Computed values

Compound  Space group  Case  Method  Result
Ba2PtAg2  No. 12  -  r²SCAN  heat of formation -0.47 eV/atom
KPbCo2Br8  No. 148  -  r2SCAN+U+rVV10  average volume per atom 31.2 Å3/atom
V(CO3)2  No. 15  -  r2SCAN+U  computed min. direct gap 1.15 eV
Y8CoIr2  No. 12  -  r²SCAN  bare plasma frequency ω_pl 2.04 eV; RMS Fermi velocity 2.33 ×10⁵ m/s; interconnect figure of merit ρλ 29.7 ×10⁻¹⁶ Ω m²; lowest plasma frequency ω_p 1.56 eV; ω_p,max 2.67 eV; best-axis ρλ 18.8 ×10⁻¹⁶ Ω m²
α-Zn2P2O7  No. 15  -  r²SCAN  n(Zn 3d) per atom summed over filled states 10; occupied Zn 3d band center relative to the valence band maximum -4.05 eV; n(P 3p) per atom summed over filled states 1.1; occupied P 3p band center relative to the valence band maximum -5.77 eV; n(O 2p) per atom summed over filled states 5.1; occupied O 2p band center relative to the valence band maximum -3.38 eV
Mn2N  No. 12  -  r²SCAN  unscreened Drude plasma energy 2.22 eV; unscreened plasma energy (minimum over polarisation directions) 1.84 eV; lowest plasmon energy 11.56 eV; solar absorptance α_s (opaque) 52 %; T_vis of a 10 nm film 27 %; width of the energy range where the principal components of Re ε differ in sign 0.00 eV
ZnFe2F6  No. 14  -  r2SCAN+U  n(Zn 3d) per atom summed over filled states 10; occupied Zn 3d band center relative to the valence band maximum -5.45 eV; n(Fe 3d) per atom summed over filled states 6.1; occupied Fe 3d band center relative to the valence band maximum -3.27 eV; n(F 2p) per atom summed over filled states 5.8; occupied F 2p band center relative to the valence band maximum -5.34 eV
FrCuH4  C2/m  -  r²SCAN  energy separation between the two highest valence bands 0.97 eV
Hf2BBi  P63/mmc  -  r²SCAN  shortest Hf–B bond length 2.37 angstrom; shortest Hf–Bi bond length 3.11 angstrom
C2H12FFeN6O8S2  No. 15  -  r2SCAN+rVV10 shifted to the HSE06 gap  refractive index at 589 nm at 22° to the c axis 1.58; n_b(589 nm) 1.69; 589 nm refractive index along an indicatrix axis inclined at 30° to a 1.72
Rb2SrCeBr8  No. 10  -  HSE06  computed min. direct gap 1.89 eV; computed E_gap with SO coupling 1.70 eV; computed lowest direct bandgap including spin-orbit interaction 1.71 eV
Y2Fe5Ni3B2  No. 183  -  r²SCAN  d(log moment)/d(log volume) 0.78; hydrostatic bulk modulus 151 GPa
MoSn2  No. 180  -  r²SCAN  bare plasma frequency ω_pl 2.43 eV; RMS Fermi velocity 3.35 ×10⁵ m/s; interconnect figure of merit ρλ 29.8 ×10⁻¹⁶ Ω m²; lowest plasma frequency ω_p 1.58 eV; ω_p,max 2.75 eV; best-axis ρλ 23.7 ×10⁻¹⁶ Ω m²
ordered PdIn0.5Al0.5  No. 123  -  r²SCAN  width of the energy range where the principal components of Re ε differ in sign 0.00 eV; average interband dielectric loss factor ε″ over the 800–2500 nm band 4.7
Hf2Cd  No. 139  -  r²SCAN  n(Hf 5d) per atom summed over filled states 3.2; occupied Hf 5d band centre relative to E_F -1.72 eV; n(Cd 4d) per atom summed over filled states 9.9; occupied Cd 4d band centre relative to E_F -8.98 eV
KHgFe2I8  No. 2  57Fe Mössbauer resonance  r2SCAN+rVV10  chemical isomer shift of Fe relative to metallic α-iron 0.49 mm/s; Fe Mössbauer ΔE_Q 1.03 mm/s; principal EFG component V_zz at the Fe site 6.09 ×10²¹ V/m²; Fe-site field-gradient asymmetry parameter 0.31; local spin moment inside the Fe sphere 3.61 μ_B